| compound | space group | case | functional | remark | substitution energy [eV] |
|---|---|---|---|---|---|
| Ti4GeC3 | P-43m | P_Ge, 1 in 4 | PET-OMAD-S+D3(BJ) (machine-learned potential) | - | -2.44 |
| ordered HfSSe0.5Te0.5 | P3m1 | Zr_Hf (6-fold site), 1 in 8 | optB88-vdW | doubtful: it includes the strain energy of another functional's geometry | 0.00 |
| YSc2AlN4 | P2/m | Sr_Y, 1 in 4 | GGA-PBE | doubtful: it includes the strain energy of another functional's geometry | 4.57 |
| ZrSnSe4 | P2/m | Nb substituting for Sn, 1 in 4 | vdW-DF-C09 | doubtful: it includes the strain energy of another functional's geometry | -1.72 |
| Mg5Zn | P2/m | Ag_Zn, 1 in 4 | PET-MAD-S 1.6 (machine-learned potential) | - | -0.21 |
| ordered W0.75Mo0.25S2 | P-6m2 | vanadium atom occupying a molybdenum lattice site, 1 in 4 | rev-vdW-DF2 | doubtful: it includes the strain energy of another functional's geometry | -0.08 |
| AlTlS2 | P63/mmc | In substituting for Al, 1 in 8 | GGA-PBEsol | - | 1.50 |
| willemite-II Si3N4 | I-43d | Se substituting for N, 1 in 16 | SevenNet-0 (machine-learned potential) | - | 5.16 |
| CSi3 | R3m | B_Si (next to 1 C), 1 in 21 | GGA-PBE | - | -1.02 |
| HfMoC | P3m1 | B_C, 1 in 9 | GGA-PBE | - | 0.63 |
| ordered CuIn0.5Al0.5O2 | R-3m | Cd_In, 1 in 4 | AM05 | doubtful: it includes the strain energy of another functional's geometry | 1.77 |
| ordered Ga0.5Al0.5As | P3m1 | Ti_Ga (site 3 of 3), 1 in 9 | DFT-LDA | doubtful: it includes the strain energy of another functional's geometry | 0.71 |
| Ge5Si3 | P3m1 | Ga substituting for Ge (site 4 of 5), 1 in 45 | GGA-PBE | doubtful | 0.10 |
| ordered Ba1.5Sr1.5P2O8 | C2/m | F_O (site 1 of 6), 1 in 16 | DFT-LDA | doubtful: it includes the strain energy of another functional's geometry | 2.60 |
| GaAl2PAs2 | Cm | Te_P, 1 in 6 | r²SCAN | doubtful | 1.66 |
| LiFeP | P4/nmm | Mn substituting for Fe, 1 in 8 | BLYP | doubtful: it includes the strain energy of another functional's geometry | 0.18 |
| Hf2SSe3 | P-3m1 | As substituting for S, 1 in 6 | r2SCAN+D3(BJ) | - | 2.91 |
| ordered Mg0.5Zn0.5S0.25Se0.75 | P3m1 | P_S, 1 in 4 | GGA-PBEsol | - | 3.16 |
| hexagonal lithium peroxide | - | N_O, 1 in 16 | GGA-PBEsol | doubtful: it includes the strain energy of another functional's geometry | 3.29 |
| silicon carbide | Imm2 | B_C, under +2.25% of biaxial strain in the (110) plane, 1 in 16 | PBE+D3 | doubtful: it includes the strain energy of another functional's geometry | 1.95 |
| TaTiAl8 | P2/m | Pb_Al (site 1 of 4), 1 in 32 | revPBE | doubtful: it includes the strain energy of another functional's geometry | 1.43 |
| AuBe | P213 | Ag_Au, 1 in 16 | r²SCAN | doubtful | 0.56 |
| rock-salt tin monoselenide | - | In_Sn, 1 in 16 | PET-OMat-S (machine-learned potential) | - | 0.02 |
| ordered RbTe0.5S0.5 | P3 | Bi_Te (site 3 of 3), 1 in 9 | GGA-PBE | - | 1.65 |